Computed values

Formula	Case	Functional	Ground-state partial charge on yttrium from Bader analysis [e]
m-hafnium oxide	complex of an yttrium-for-hafnium substitution and a copper interstitial defect, charge +2, atom: Y with 7 O at 2.16 to 2.34 Å, part of the defect	DFT-r2SCAN	2.24